DFT results

Crystal & Case & Method & Remark & Adsorption energy E_ads prior to reaction, with negative values for exothermic adsorption [eV] & E(product) − E(separated reactants) [eV] & ΔE (separated reactants → product, best site) [eV] \\
\hline
amorphous SiO2 surface with 4.1 OH nm⁻² & etch step (*O)2Si(OH)2 + HF(g) → (*O)SiF(OH)2 + *OH (HF breaking the Si-O back bond), at a site where one Si atom starts bonded to O at 1.60, O at 1.63, O at 1.64, O at 1.64 Å, 1.45 nm² cell & HSE06-D3(BJ)//r²SCAN+rVV10 & not checked against measurements; one patch of a glass that a learned potential made; one site of one small amorphous model; the surface is metastable, as it has a lower form & -0.74 & -0.46 & -0.73 \\